First-principles data

Zr6N5 [C2/m, #12], Li_i center / r²SCAN / interstitial lithium binding energy -3.49 eV / insertion voltage for a single Li atom -3.49 V / ΔV on adding one Li atom 8.7 Å3 / M_tot(host cell + one Li atom) − M_tot(host cell) 0.00 μB
CrFeY2O6 [P2_1/c, #14] / r2SCAN+U / formation energy per atom -3.04 eV/atom
tetragonal GdC2 / r²SCAN / area fraction of {001} facets in the Wulff shape 25.9 %
OsTcTi2 [Fm-3m, #225], (331) facet / r2SCAN+rVV10 / workfunction 4.28 eV
AuCd3Hg8Te8S4 [Cm, #8] / r2SCAN+rVV10 / shear modulus 10 GPa / Young's modulus 28 GPa
MgCu2O3 [Pmmn, #59] / r2SCAN+rVV10 / shear modulus 68 GPa / Young's modulus 172 GPa
Na2ZnO2 [P21/c], (001) surface / r²SCAN / surface energy 0.76 J/m2
AlCa3N3 [P2_1/c, #14] / an estimate of Eu²⁺'s light (r2SCAN+U ΔSCF and a learned potential's force constants) / predicted Stokes shift ΔS for Eu²⁺ 0.41 eV / estimated FWHM of the Eu²⁺ emission band at 300 K 268 meV